Calculated properties

Al(CH3)F2 adsorbed on Al-terminated D023-ZrAl3(110) | rev-vdW-DF2 | adsorption zero-point energy difference, adsorbed minus free state: 0.01 eV | Bader net charge Q_ads: -1.05 e | work function shift on adsorption at 1 adsorbate per 1.47 nm²: 0.18 eV | wavenumber of the stiffest harmonic adsorbate mode: 2998 cm^-1